We ran PBE+D3 on monoclinic BaSeS [Cc] (remark: doubtful: it includes the strain energy of another functional's geometry) and found that its formation energy per atom is -1.47 eV per atom.
When trigonal PdNiBi2 intermetallic [P-3m1] is calculated with PET-OMat-S (machine-learned potential), the formation energy per atom is -0.15 eV per atom.
When orthorhombic ordered Mg0.5Zn0.5O [Cmmm] is calculated with PBE+D3(BJ) (remark: doubtful: it includes the strain energy of another functional's geometry), the formation energy per atom is -2.06 eV per atom.
When trigonal ordered Cd0.5Zn0.5S [P3m1] is calculated with PBEsol, the formation energy per atom is -0.70 eV per atom.
We ran optB88-vdW on monoclinic BaPb3S4O12 [Pm] (remark: doubtful: it includes the strain energy of another functional's geometry) and found that its formation energy per atom is -1.76 eV per atom.
When WC-type NbN [P-6m2] is calculated with PET-OMat-S (machine-learned potential), the formation energy per atom is -1.15 eV per atom. In experiments on NbN (phase not stated), the formation enthalpy is -59 kcal/mol, or -1.28 eV/atom (298 K).
When monoclinic ordered Ga1.5Al0.5AsBi [Pm] is calculated with PBE+D3(BJ) (remark: doubtful: it includes the strain energy of another functional's geometry), the formation energy per atom is -0.07 eV per atom.
When monoclinic BiSc3SeTe5 [Cm] is calculated with LDA, the formation energy per atom is -0.90 eV per atom.
We ran revTPSS on tetragonal Na6AsPSe8 [P-4] (remark: doubtful: it includes the strain energy of another functional's geometry) and found that its formation energy per atom is -0.79 eV per atom.
When hexagonal tantalum disilicide is calculated with PBE, the formation energy per atom is -0.47 eV per atom. In experiments on it, the formation enthalpy is -119.3 kJ/mol, or -0.4122 eV/atom (hexagonal).
When orthorhombic ordered NaAl0.5Ga0.5F4 [Amm2] is calculated with PET-MAD-S 1.6 (machine-learned potential), the formation energy per atom is -3.30 eV per atom.
We ran PBE+D3(BJ) on monoclinic ordered InTe0.75S0.25 [Pm] and found that its formation energy per atom is -0.33 eV per atom.